Computed values

compound & symmetry & system & method & remark & ΔE$_{sub}$ [eV] \\
\hline
rock-salt niobium carbide & Fm$\bar{3}$m & $\mathrm{Pb_{Nb}}$, 1 in 16 & r²SCAN & - & 7.83 \\
Zr$_3$SSe$_3$Te$_2$ & P3m1 & $\mathrm{Sc_{Zr}}$ (site 3 of 3), 1 in 12 & HSE06+D3(BJ) & doubtful: it includes the strain energy of another functional's geometry & -0.33 \\
cubic dititanium carbide & - & $\mathrm{As_{Ti}}$, 1 in 32 & PET-MAD-S 1.6 (machine-learned potential) & - & 2.73 \\
L12-ordered Pt$_3$Cr & - & $\mathrm{As_{Cr}}$, 1 in 8 & PET-OMat-S (machine-learned potential) & - & 0.93 \\
PdRh$_3$Ba$_2$Sb$_4$ & C222 & $\mathrm{Cd_{Sb}}$ (site 2 of 3), 1 in 12 & HSE & - & 1.16 \\
Ga$_2$S$_2$Te & I4$_1$md & $\mathrm{Fe_{Ga}}$, 1 in 16 & GGA-PBEsol & - & 1.74 \\
MnLiSb & P4/nmm & $\mathrm{Se_{Sb}}$, 1 in 8 & GGA-PBEsol & - & -0.79 \\
Ni$_2$BaP$_2$O$_8$ & R$\bar{3}$ & $\mathrm{Si_{P}}$, 1 in 8 & BEEF-vdW & not the ground state; doubtful: it includes the strain energy of another functional's geometry & 0.35 \\
tin ditelluride & Pa$\bar{3}$ & $\mathrm{I_{Te}}$, 1 in 16 & HSE & doubtful: it includes the strain energy of another functional's geometry & -0.50 \\
Ruddlesden-Popper ZrBa$_2$O$_4$ & - & $\mathrm{Si_{O}}$ (next to 1 Zr), 1 in 20 & MACE-MPA-0+D3(BJ) (machine-learned potential) & - & 7.92 \\
Y2RhSi2 & C2/m & Pt substituting for Rh, 1 in 6 & r2SCAN-L & doubtful: it includes the strain energy of another functional's geometry & -0.33 \\
Al$_3$Ga$_4$MgBa$_2$ & C222 & $\mathrm{Ge_{Ga}}$ (site 3 of 3), 1 in 12 & r²SCAN & - & -0.25 \\
FeSi2 & P4/mmm & Sb substituting for Si, 1 in 36 & GGA-PBEsol & - & 2.27 \\
Mg7Sb & P-6m2 & Ag substituting for Mg (site 2 of 3), 1 in 42 & rSCAN & doubtful: it includes the strain energy of another functional's geometry & -0.26 \\
YBa$_2$O$_3$F & P4/nmm & $\mathrm{Ca_{Ba}}$ (5-fold site), 1 in 8 & r²SCAN & - & 0.33 \\
B5N2P2As & I-4m2 & substitutional zinc on the boron site (next to 2 N), substituted fraction x = 1/25 & r2SCAN+D3(BJ) & - & 0.40 \\